Simulation summary

[r2SCAN] Ca2SrSe3 (Immm): mean high-frequency relative permittivity = 4.949, n∞ (orientational average) = 2.225
[HSE06] A15 GaMo3 (Pm-3n): calculated VBM–CBM gap = 0.00 eV; vs experiment: band gap 0 eV (A15, a metal, no gap)
[PBEsol] AgCuIn2S4 (I-4), at 4 GPa (remark: without LO-TO splitting): ω_max(Γ) = 340 1/cm
[TM] D022 Al3V, under uniaxial strain of -1.6% in the [100] direction: density of electronic states g(E) within roughly 0.2 eV on either side of the Fermi level = 0.232 states/eV per atom, avg. Fermi velocity vF = 2.048 10⁵ m/s, E_strained − E_unstrained = 2.277 meV atom⁻¹, σ (uniaxial, tension positive) = -3.083 GPa
[r2SCAN] GaO (Immm): static dielectric constant = 15.1
[PBEsol] SrPb4Se5 (Immm): calculated VBM–CBM gap = 0.80 eV
[PET-OMat-S (machine-learned potential)] C49 ZrSi2, under uniaxial strain of -3% in the [100] direction (remark: without LO-TO splitting): ω_max(Γ) = 433 1/cm
[PBEsol] CuAgZr2 (P4mm) (remark: without LO-TO splitting): ω_max(Γ) = 219 1/cm
[r2SCAN] AlGaN2 (Cm): lattice constant a = 11.55 Å, cell length b = 3.146 Å, cell length c = 5.445 Å, density = 4.746 g/cm^3, mean nearest-neighbour distance = 1.902 Å, angle β between the conventional lattice vectors a and c = 118.1 deg
[PET-OMAD-S (machine-learned potential)] InScN2 (R-3m) (remark: without LO-TO splitting): ω_max(Γ) = 617 1/cm
[PET-OMAD-S (machine-learned potential)] InSc6N7 (I4/mmm): bulk modulus B0 = 195 GPa
[revPBE0] Zn2Cd4SeS3Te2 (C2), (001) in-plane biaxial strain of -4.5%: lowest ω_opt(Γ) (< 0 if imaginary) = 34.80 1/cm